Calculated properties

Task: estimate the r²SCAN result for La2Pt4AuP3 (space group P-4m2).
Answer: unscreened plasma energy of free electrons 3.64 eV, least unscreened plasma energy over polarisations 2.62 eV, lowest plasmon 13.69 eV, sunlight absorbed by an opaque piece 49 %, daylight through a 10 nm film 26 % and width of hyperbolic range 0.00 eV

Q: What does r²SCAN give for YMgPt2Zn2 (space group P-3m1, No. 164)?
A: The unscreened plasma energy of free electrons is 5.56 eV, the least unscreened plasma energy over polarisations is 4.28 eV, the lowest plasmon is 13.53 eV, the plasmonic quality −ε1/ε2 at 633 nm is 0.36, the sunlight absorbed by an opaque piece is 35 % and the daylight through a 10 nm film is 30 %.

Task: estimate the r²SCAN result for Sc5Al2As (space group I4/mcm).
Answer: unscreened plasma energy of free electrons 1.84 eV, lowest plasmon 14.85 eV, plasmonic quality −ε1/ε2 at 633 nm 0.18, sunlight absorbed by an opaque piece 46 %, daylight through a 10 nm film 33 % and width of hyperbolic range 0.00 eV

Task: estimate the r²SCAN result for Mo2Mn3Fe (space group P6_3/mmc, No. 194).
Answer: unscreened plasma energy of free electrons 2.48 eV, lowest plasmon 10.13 eV, sunlight absorbed by an opaque piece 36 %, daylight through a 10 nm film 11 % and mean interband ε2 from 800 to 2500 nm 60

Task: estimate the r²SCAN result for LaRuIn2 (space group Cmcm, No. 63).
Answer: unscreened plasma energy of free electrons 3.75 eV, least unscreened plasma energy over polarisations 2.09 eV, lowest plasmon 12.39 eV, sunlight absorbed by an opaque piece 49 %, daylight through a 10 nm film 24 % and width of hyperbolic range 0.36 eV

Task: estimate the r²SCAN result for SrMg2AuSi (space group I4mm, No. 107).
Answer: unscreened plasma energy of free electrons 4.67 eV, least unscreened plasma energy over polarisations 3.89 eV, lowest plasmon 11.51 eV, sunlight absorbed by an opaque piece 46 %, daylight through a 10 nm film 21 % and width of hyperbolic range 0.00 eV

Q: What does r2SCAN+rVV10 give for NbVCTe2 (space group P3m1, No. 156)?
A: The unscreened plasma energy of free electrons is 1.99 eV, the least unscreened plasma energy over polarisations is 0.81 eV, the lowest plasmon is 19.67 eV, the sunlight absorbed by an opaque piece is 50 %, the daylight through a 10 nm film is 26 % and the width of hyperbolic range is 0.00 eV.

Q: What does r²SCAN give for Mn2FeRu (space group F-43m, No. 216)?
A: The unscreened plasma energy of free electrons is 2.49 eV, the lowest plasmon is 14.02 eV, the sunlight absorbed by an opaque piece is 38 %, the daylight through a 10 nm film is 16 % and the mean interband ε2 from 800 to 2500 nm is 57.

Task: estimate the r²SCAN result for LaNiPdSi2 (space group I-4m2, No. 119).
Answer: unscreened plasma energy of free electrons 4.82 eV, least unscreened plasma energy over polarisations 4.30 eV, lowest plasmon 14.62 eV, sunlight absorbed by an opaque piece 44 %, daylight through a 10 nm film 38 % and width of hyperbolic range 0.00 eV

Q: What does r²SCAN give for Zr2CuAl4 (space group Cmcm)?
A: The unscreened plasma energy of free electrons is 2.70 eV, the least unscreened plasma energy over polarisations is 2.59 eV, the lowest plasmon is 16.08 eV, the sunlight absorbed by an opaque piece is 46 %, the daylight through a 10 nm film is 21 % and the width of hyperbolic range is 0.00 eV.

Task: estimate the r²SCAN result for Li15Si4 (space group I-43d, No. 220).
Answer: unscreened plasma energy of free electrons 1.70 eV, lowest plasmon 12.50 eV, sunlight absorbed by an opaque piece 58 %, daylight through a 10 nm film 34 % and mean interband ε2 from 800 to 2500 nm 13

Task: estimate the r2SCAN+rVV10 result for rock-salt PuBi.
Answer: unscreened plasma energy of free electrons 1.43 eV, lowest plasmon 10.59 eV, sunlight absorbed by an opaque piece 59 %, daylight through a 10 nm film 41 % and mean interband ε2 from 800 to 2500 nm 16

Q: What does r²SCAN give for Ca3PtGa3 (space group C2/m, No. 12)?
A: The unscreened plasma energy of free electrons is 3.28 eV, the least unscreened plasma energy over polarisations is 2.00 eV, the lowest plasmon is 12.46 eV, the plasmonic quality −ε1/ε2 at 633 nm is 0.46, the sunlight absorbed by an opaque piece is 41 % and the daylight through a 10 nm film is 36 %.

Task: estimate the r²SCAN result for AgTa4S8 (space group P6_3/mmc, No. 194).
Answer: unscreened plasma energy of free electrons 2.10 eV, least unscreened plasma energy over polarisations 0.73 eV, lowest plasmon 1.20 eV, width of clear window above plasmon 0.00 eV, sunlight absorbed by an opaque piece 71 % and daylight through a 10 nm film 68 %

Q: What does r²SCAN give for Sc4Pd5Pt (space group C2/m, No. 12)?
A: The unscreened plasma energy of free electrons is 3.90 eV, the least unscreened plasma energy over polarisations is 3.36 eV, the lowest plasmon is 10.18 eV, the plasmonic quality −ε1/ε2 at 633 nm is 0.07, the sunlight absorbed by an opaque piece is 43 % and the daylight through a 10 nm film is 33 %.

Task: estimate the r²SCAN result for MnRhGa (space group P6_3/mmc, No. 194).
Answer: unscreened plasma energy of free electrons 4.98 eV, least unscreened plasma energy over polarisations 4.12 eV, lowest plasmon 18.39 eV, plasmonic quality −ε1/ε2 at 633 nm 0.27, sunlight absorbed by an opaque piece 40 % and daylight through a 10 nm film 30 %